Calculated properties

rev-vdW-DF2 predicts that the reaction Ru(chd)(CO)2* → Ru(chd)(CO)* + CO* on Ru(0001) (chd: 1,3-cyclohexadiene) (remark: this method puts whole depositions too far uphill) has a surface reaction energy ΔE, each adsorbate in its own cell of -0.08 eV.